According to r2SCAN meta-GGA, a solute Ag atom at the [1-10] symmetric tilt CSL boundary Σ19(331) in FCC Cu (substituting for Cu 0.9 Å from the boundary plane, one solute atom per 1.11 nm²) (remark: this method missed its lab check) has a solute binding energy relative to a substitutional site in bulk Cu, negative if bound of -0.06 eV.